Simulation summary

## amorphous InGaZnO4, Zn atom (bonded to 4 O; 3.49 Å from the defect) at an O vacancy holding two H (charge 0; as two H on metals; the missing O was bonded to 2 Ga and 1 Zn; nearest metals Ga at 1.9 Å, Zn at 2.1 Å, Ga at 2.5 Å, Ga at 3.1 Å and Zn at 3.4 Å)
r2SCAN results
remark: not checked against measurements; a learned potential made the glass; with the core hole its sign may differ
initial-state Zn 1s core-level binding energy shift relative to the Zn average in the defect-free film: 0.17 eV
Zn 1s BE shift (initial state only, same atom, defective minus pristine): 0.16 eV